Simulation summary

Fe4Pd (space group I4/mmm, no. 139) was studied in r2SCAN, where its mass density equals 8.68 g/cm³, its energy above the lowest-energy combination of other phases equals 11 meV/atom, its atomisation energy per atom equals 4.60 eV per atom and its electronic density of states at the Fermi level N(EF) equals 0.53 per eV per atom. ordered Sc0.8Al0.2N (space group P3m1, no. 156) was studied in r2SCAN, where its mass density equals 4.10 g/cm³, its energy above the lowest-energy combination of other phases equals 39 meV/atom, its atomisation energy per atom equals 6.40 eV per atom and its electronic density of states at the Fermi level N(EF) equals 0.06 per eV per atom.